Computed values

| crystal | symmetry | case | experiment | functional | lattice parameter along the a axis [Å] | lattice parameter c [Å] | D_calc [g/cc] | average nearest-neighbor distance ⟨dNN⟩ [Å] |
|---|---|---|---|---|---|---|---|---|
| ReSe4W | P-6m2 | at 1 GPa | - | rVV10 | 3.357 | 12.83 | 9.098 | 2.562 |
| cristobalite-type AlO4P | I-4 | - | AlO4P (berlinite, P3121): density = 2.58 g/cm³ | GGA-PBE | 5.090 | 7.455 | 2.096 | 1.573 |